Calculated properties

According to PBEsol + transition-state theory with r²SCAN vibrations, the Al vacancy on Al-terminated I4/mmm Al4Ca(101) (ideal cut, lowest-energy termination) (remark: the same calculation in r2SCAN missed its lab check on pure metals' adatoms; this ideal face wouldn't be stable in equilibrium) has a log10 of the defect diffusivity perpendicular to [010] in cm²/s at 300 °C of -5.3, a lg(δD) for surface mass transport, δD in cm³/s, T = 100 °C, across [010], stoichiometric crystal of -16.8, a lg(δD) for surface mass transport, δD in cm³/s, T = 300 °C, across [010], stoichiometric crystal of -13.3 and a lg(δD) for surface mass transport, δD in cm³/s, T = 400 °C, across [010], stoichiometric crystal of -12.4.
At the scalar-relativistic r²SCAN level, an isolated neutral Ne–Pd atom pair (lowest-lying state found, rV(r)/(Z_1Z_2) in atomic units) (remark: not checked against measurements) shows a Coulomb screening factor for atoms 1.1 Å apart of 0.00757, a Coulomb screening factor for atoms 1.2 Å apart of 0.00516, a Coulomb screening factor for atoms 1.3 Å apart of 0.00348, a Coulomb screening factor for atoms 1.4 Å apart of 0.00232, a Coulomb screening factor for atoms 1.5 Å apart of 0.00153 and a Coulomb screening factor for atoms 1.6 Å apart of 0.00100.
According to harmonic transition-state theory on optB88-vdW//rev-vdW-DF2, the reaction RuCp2* → Ru(Cp)* + (Cp)* on Ru(0001) precovered with 10.1 H per nm² (A = 1.59 nm²) (remark: the same calculation in rev-vdW-DF2 missed its lab check on clean surfaces' barriers; the search may have missed a lower arrangement of the layer; DFT didn't follow the whole path; may be too fast, as any rise to the separated fragments isn't counted) has a log10 of the forward rate constant in s⁻¹ at 200 °C of -1.7, a log10 of the forward rate constant in s⁻¹ at 300 °C of 0.7, a log10 of the forward rate constant in s⁻¹ at 400 °C of 2.5 and a log10 γ (reaction probability per gas-phase collision with the surface, no blocking by the layer, 300 °C) of -7.9.
According to r²SCAN+rVV10, the reaction Si-N + H2 → Si-H + H-N of one molecule with one Si-N bond in silicon-rich hydrogenated amorphous silicon nitride (SiN:H) with 13% H (modelled as Si52N56H16) (at one 1.71 Å bond picked as typical, with the attacked Si bonded to 4 N, and the leaving N to 3 Si at angles of 105° and 117° to the bond) (remark: the glass is a bond-switching model) has a calculated supercell bandgap at the Γ point prior to insertion of the molecule of 2.51 eV and a calculated Γ-point electronic gap of the cell in the initial state (molecule in place, not yet reacted) of 2.51 eV.
At the B2GP-PLYP-D3(BJ)//ωB97X-D3(BJ) level, the gas-phase ion-pair formation e⁻ + TaCl → Ta⁺ + Cl⁻ + e⁻ (remark: not checked against measurements; includes a large, rough spin-orbit shift; a ground state's spin is unsure; spin-contaminated; an atom's spin-orbit lowering may be too small) shows an Eth (thermochemical, 0 K) of 8.37 eV.
According to a collision-limit estimate on r²SCAN-D4//PBE0-D3(BJ), the gas-phase reaction AlHEt2 → AlHEt + Et (remark: not checked against measurements) has a log10 of the upper-bound first-order rate constant (s⁻¹) in the high-pressure limit at 200 °C of -12.3, a log10 of the upper-bound first-order rate constant (s⁻¹) in the high-pressure limit at 300 °C of -6.7 and a log10 of the upper-bound first-order rate constant (s⁻¹) in the high-pressure limit at 400 °C of -2.8.
At the ωB97M-V//ωB97X-D3(BJ) level, the gas-phase dissociation BMe(NEt2)⁺ → B(NEt2)⁺ + CH3 (remark: not checked against measurements) shows a dissociation energy at 0 K of 5.58 eV.
At the harmonic transition-state theory on rev-vdW-DF2 level, the reaction Mo(N(CH3)2)4* → Mo(N(CH3)2)3* + N(CH3)2* on Mo(110) precovered with 3.4 C2H5 per nm² (A = 1.75 nm²) (remark: this method missed its lab check on clean surfaces' barriers; may be too fast, as any rise to the separated fragments isn't counted) shows a log10 of the forward rate constant in s⁻¹ at 200 °C of 8.7, a log10 of the forward rate constant in s⁻¹ at 300 °C of 9.5, a log10 of the forward rate constant in s⁻¹ at 400 °C of 10.1 and a log10 γ (reaction probability per gas-phase collision with the surface, no blocking by the layer, 300 °C) of 0.0.
At the DD-PBE0 on HSE06 geometries level, a vacancy–vacancy defect pair (VAs–VGa) in zincblende GaAs (charge -1, spin 1/2, about Cs symmetry, nucleus: Ga with 3 As at 2.40 to 2.41 Å, 4.24 Å from the atom with the most spin, mean of 2 alike) (remark: this charge is never the stable one) shows a net spin within the atom's Voronoi cell of 0.093 electrons.
At the LAK on r²SCAN geometries level, the O atom (of those within 4 Å) whose 1s level changes most at interstitial H (charge -1) in InGaZnO4 (amorphous, low density, 5.24 g/cm³) (remark: such values missed their lab check; a learned potential made the glass; some sites aren't minima in HSE06; some sites include a lasting rearrangement of the glass; most sites probably have a lower form) shows a 3-site mean of the magnitude of C_Q = eQV_zz/h for O-17 bound to 1 In and 2 Ga of 4.80 MHz, a size of the quadrupole coupling C_Q of ¹⁷O (mean over the 4 sites where it's bonded to 1 In, 1 Ga and 1 Zn) of 3.92 MHz and a size of the quadrupole coupling C_Q of ¹⁷O (mean over the 3 sites where it's bonded to 1 In, 1 Ga and 2 Zn) of 3.02 MHz.
According to PBEsol on r²SCAN geometries, the model's 9 Hf atoms bonded to six O in the orthorhombic Hf0.5Zr0.5O2 in a stack of o-phase Hf0.5Zr0.5O2 MIM stack with TiN(111) as both electrodes (remark: atoms' shifts narrowly missed their lab check; one small model of the interface; the stack's own moments are left out; the shift's zero is unsure by a few tenths of an eV; the frozen core made Hf's shifts 21% too large in test molecules) has a mean initial-state Hf 4f binding-energy shift (relative to the mean line 3 to 5.5 Å from the metal in the orthorhombic Hf0.5Zr0.5O2) of -0.05 eV, a lowest initial-state Hf 4f binding-energy shift (relative to the mean line 3 to 5.5 Å from the metal in the orthorhombic Hf0.5Zr0.5O2) of -0.26 eV and a highest initial-state Hf 4f binding-energy shift (relative to the mean line 3 to 5.5 Å from the metal in the orthorhombic Hf0.5Zr0.5O2) of 0.08 eV.
According to r²SCAN+rVV10, ZrO2 in the polar orthorhombic Pca2_1 phase (biaxially strained (-1%) (101) film, monodomain state, direction 1 the long axis and direction 3 the polar axis, with P measured from fluorite) has a clamped-ion contribution to the piezoelectric constant e33 of 0.66 C/m2, an internal-strain term of e33 of -2.48 C/m2 and a clamped-ion elastic stiffness constant c33 of 428 GPa.